DFT results

Calculations on TbMg2 (P63/mmc) with r²SCAN (remark: 4f moments left out) yield a net magnetic moment μ of 0.00 μ_B/atom.